{"formula": "gas-phase reaction LiEt → Li + Et", "xc": "PBE0-D3(BJ)", "d_reactant(Li-C), leaving ligand [Å]": 1.981, "total Wiberg-Mayer bond order to the leaving ligand": 0.46, "relaxed force constant (1/compliance constant) of the scissile bond [N/m]": 104, "sum of Bader atomic charges over the leaving ligand in the reactant [e]": -0.89, "non-ZPE-corrected dissociation energy to fragments in their unrelaxed geometries [kJ/mol]": 196}